Simulation summary

DFT (r2SCAN) predicts that RuAuZn (space group P4/nmm) has a reflectance (450 nm) of 66 %, a reflectance (550 nm) of 62 %, a reflectance (633 nm) of 67 % and a reflectance (650 nm) of 68 %.

DFT (r2SCAN) predicts that CaScPt (space group P4/nmm) has a reflectance (450 nm) of 31 %, a reflectance (550 nm) of 55 %, a reflectance (633 nm) of 59 % and a reflectance (650 nm) of 58 %.